Simulation summary

r2SCAN ΔSCF on r2SCAN+rVV10 geometries run on amorphous Al2O3 with 7.2 OH groups/nm², C atom (bonded to 3 H and C) of intact adsorbed EtNH2, coverage 0.90 × 10¹⁴ cm⁻² (remark: not checked against measurements; one small patch, and a learned potential made the glass; the surface is metastable, as it has a lower form) finished: core-level C 1s binding-energy shift (relative to C bonded to 3 H and C in gaseous EtNH2) = 0.45 eV, initial-state part of the C 1s shift (relative to C bonded to 3 H and C in gaseous EtNH2) = 1.22 eV, final-state (screening) part of the C 1s shift (relative to C bonded to 3 H and C in gaseous EtNH2) = -0.77 eV
PBEsol on r2SCAN geometries run on Ta2AlC [P63/mmc], Pt migration by the vacancy mechanism, on Al's site, paired with a vacancy of Al (remark: the same calculation in r2SCAN missed its lab check; diffusion in real samples may be far faster) finished: Ea for diffusion, equilibrium cv, vs. bulk Al = 3.77 eV